DFT results

| crystal | space group | system | theory | remark | result | expt. |
|---|---|---|---|---|---|---|
| LaCrO3 | Pnma | - | r2SCAN+U | - | volumetric mass density 6.73 g/cc; signed distance to the hull of all other phases (positive above) -127 meV atom⁻¹ | density = 6.7 g/cm³ |
| Nd2YIn3O9 | P63cm, no. 185 | gap: G0W0 | G0W0@r2SCAN | 4f levels left out | calculated E_g^dir (G0W0, no excitonic effects) 4.25 eV | - |
| TiCuAl4 | I4/mmm, no. 139 | - | r²SCAN | - | r2SCAN electron-phonon resistivity at 300 K in the lowest-resistivity direction 12.71 uOhm cm; resistivity anisotropy ρ_max/ρ_min (r2SCAN) 2.57; r2SCAN electron-phonon resistivity at 77 K in the Ziman approximation 1.49 uOhm cm; temperature coefficient of the phonon-limited resistivity at 300 K in r2SCAN 0.402 % per K; τ_Drude (300 K, r2SCAN) 13.9 fs; r2SCAN plasma frequency 4.70 eV | - |
| Na4Li2GeSbS2 | I4/mmm | - | vdW-DF3-opt2 | - | volumetric mass density 2.93 g/cc; signed distance to the hull of all other phases (positive above) 120 meV atom⁻¹; density of states at the Fermi level 0.16 per eV per atom | - |
| MgGe4Se5 | R-3m, no. 166 | - | r2SCAN+rVV10 | - | net magnetization 0.00 μB per atom | - |
| LaGaGeO5 | Pbam, no. 55 | - | r²SCAN | - | net magnetization 0.00 μB per atom | - |
| Ca2Al2O5 | Ima2 | - | r²SCAN | - | a-axis lattice thermal conductivity at 300 K (r2SCAN, phonon BTE) 4.64 W/m-K; phonon thermal conductivity along b at 300 K from r²SCAN Boltzmann transport calculations 5.50 W/m-K; lattice thermal conductivity along [001] at 300 K obtained by solving the BTE with r2SCAN force constants 6.24 W/m-K; Λ_50 at 300 K (phonon BTE, r2SCAN) 31.7 nm; Tr(κ_L)/3 of the isotopically pure material at 300 K (BTE, r2SCAN functional) 5.47 W/m-K; four-phonon scattering rate of heat-carrying phonons normalized to their total rate at 300 K (Boltzmann equation, r2SCAN functional) 10.9 % | - |
| Pd6Au2O9 | P-1, no. 2 | - | r²SCAN | - | cell volume per atom 13.1 A^3/atom | - |
| NaPa3O8 | Pm-3m, no. 221 | - | HSE06 | - | formation energy per atom -3.59 eV atom⁻¹ | - |
| Rb2CN2 | Immm, no. 71 | - | HSE06 | - | calculated band gap 3.71 eV | - |
| SmOBr | P4/nmm, no. 129 | - | r2SCAN+rVV10 | - | modulus of rigidity (G) 29 GPa; Young's modulus (Y) 70 GPa | - |
| As2Se3 | P21, no. 4 | - | r2SCAN+rVV10 | - | modulus of rigidity (G) 9 GPa; Young's modulus (Y) 24 GPa | As2Se3 (amorphous): shear modulus = 6.87 GPa (glass, listed for glass transition range); As2Se3 (amorphous, glass): Young's modulus = 18.3 GPa |
| Ca4Ta2O9 | P-3c1, no. 165 | - | Boltzmann equation in r2SCAN | - | Wigner coherence term as a fraction of the total lattice thermal conductivity at 300 K (r2SCAN, Boltzmann transport) 10.31 %; κ_ph anisotropy ratio (max/min, 300 K, r2SCAN-BTE) 1.07; lowest principal lattice thermal conductivity at 300 K from the phonon Boltzmann equation with r2SCAN force constants 4.74 W/m-K; r2SCAN Boltzmann-equation mean phonon linewidth relative to frequency at 300 K 2.04 %; directionally averaged lattice thermal conductivity κ_L at 300 K from the r2SCAN phonon BTE 4.86 W/m-K | - |
| Sn(NH3)ICl | P1, no. 1 | - | the Bethe-Salpeter equation (on r2SCAN's bands) | - | Bethe-Salpeter binding energy E_b of the first singlet exciton 0.634 eV; first bright exciton energy above S_1 0.000 meV; offset above S_1 of the lowest singlet exciton that is not optically dark 0.000 meV; total oscillator strength f_tot of the first bright exciton 5.67 per nm³; f_osc (first bright exciton, optimal polarization) 17.0 per nm³; singlet–triplet exchange splitting of the lowest exciton 580.1 meV | - |
| BaThAsP | R3m, no. 160 | temperature: 300 | Boltzmann equation in PET-MAD, on a structure that the potential relaxed and DFT didn't | - | off-diagonal fraction κ_OD/κ_L at 300 K (phonon Boltzmann transport, MLFF) 0.63 %; relative contribution of four-phonon processes to the scattering of heat-carrying modes at 300 K, from the Boltzmann transport equation with a machine-learned potential 8.3 %; phonon mean-free-path at a normalised accumulated thermal conductivity of 0.5 at 300 K (Peierls–Boltzmann equation, ML interatomic potential) 48.2 nm; MLIP lattice thermal conductivity in the a direction at 300 K from the phonon BTE 6.65 W/m-K; lattice thermal conductivity κ_b at 300 K from BTE calculations with an ML potential 6.65 W/m-K; MLIP-based BTE lattice thermal conductivity along c at 300 K 4.83 W/m-K | - |
| HfTiO4 | P21 | (111) surface | r²SCAN | - | surface energy per unit area 1.28 J/m² | - |